Computed values

Rb2PbCr2O8 (R-3m), (01-12) facet, Rb termination above O and O, from the bulk band edges; DFT-HSE06; ionization energy 5.86 eV
MgZn2S3 (Cmc21), (010) surface, ending in MgZn2S3 over MgZn2S3, from the bulk band edges; DFT-HSE06; ionization energy 6.93 eV